First-principles data

Crystal  Space group  System  Theory  Remark  Result
Cd₆S₅Se  P4̄m2  mercury substitutional on cadmium (site 1 of 3), 1/12 substitution  HSE06  doubtful: it includes the strain energy of another functional's geometry  ΔE_sub 1.06 eV
ZrCu₅  P6/mmm  neutral copper-site vacancy (12-fold site), 36-atom supercell, Cu-rich conditions  TM  doubtful: it includes the strain energy of another functional's geometry  energy of formation 1.40 eV